Ag2In2Zr2Te3Se3 (Pm, monoclinic)
functional: DFT-PBEsol
ΔEf: -0.60 eV per atom